Computed values

formula, space group, case, functional, remark, substitution energy [eV]
SnPtS4, P3m1, "Cr substituting for Pt, 1 in 4", PET-OMat-S (machine-learned potential), doubtful: it includes the strain energy of another functional's geometry, 0.12
ordered Hf0.5Zr0.5S2, P-3m1, "Se_S defect (next to 3 Hf), substitution level 1/16", PET-OMat-S+D3(BJ) (machine-learned potential), -, 0.56
ZrWS3Se, P3m1, "Re substituting for W, 1 in 4", MACE-MPA-0 (machine-learned potential), doubtful: it includes the strain energy of another functional's geometry, 1.04
GaVC2, R3m, "W_V defect, substitution level 1/7", PET-OMat-S (machine-learned potential), -, 0.14
LaB6, Pm-3m, "Zr_La defect, substitution level 1/4", r2SCAN meta-GGA, -, 3.35
C15 ZrMo2, -, "Ni_Mo defect, substitution level 1/16", PET-OMat-S (machine-learned potential), -, -0.08
In2CS, R3m, "Ga_In defect (4-fold site), substitution level 1/26", PET-OMat-S (machine-learned potential), -, -0.47
MgHfSi2O7, C2, "Ga_Si defect, substitution level 1/6", DFT (PBEsol), doubtful: it includes the strain energy of another functional's geometry, 5.24